Calculated properties

Q: What does GGA-PBEsol give for LaAuCuGa2 (P4/nmm)?
A: The ΔEf is -0.6 eV/atom.

Q: What does RPA@PBEsol give for CsCl-type MnRh (remark: doubtful: it includes the strain energy of another functional's geometry)?
A: The ΔEf is -0.3 eV/atom.

Task: estimate the SevenNet-l3i5 (machine-learned potential) result for Rh4Co2Al3Pt3 (Cmmm) ((2+2) SL).
Answer: ΔEf -0.5 eV/atom

Q: What does HSE06 hybrid DFT give for Ni6MnBi (R-3m) ((2+2) SL)?
A: The magnetic moment per atom is 1.0 μ_B/atom.

Q: What does WC give for AgHgAlGaO4 (P-6m2) ((2+2) SL) (remark: doubtful: it includes the strain energy of another functional's geometry)?
A: The ΔEf is -1.7 eV/atom.

Q: What does r2SCAN meta-GGA give for TaNbFe (Fmmm)?
A: The ΔEf is 0.1 eV/atom.

Q: What does HSE06 hybrid DFT give for KZrO3 (C2/m)?
A: The calculated bandgap is 4.9 eV.

Q: What does r2SCAN meta-GGA give for Y4GePTe2 (Cmmm)?
A: The mean atomic volume is 27 A^3/atom.

Task: estimate the GGA-PBEsol result for L12 Ni3Sn (Pm-3m).
Answer: density of states within about 0.4 eV of the Fermi energy 0.849 states/eV per atom

Task: estimate the PET-OMat-S (machine-learned potential) result for NbW3 (Immm).
Answer: compression modulus 263 GPa

Q: What does HSE06 hybrid DFT give for PdAg4 (Immm) (remark: doubtful: it includes the strain energy of another functional's geometry)?
A: The ΔEf is -0.1 eV/atom.

Q: What does HSE06+D3 give for Al2SeSBr2 (Pm)?
A: The median energy of optical transitions is 8.469 eV.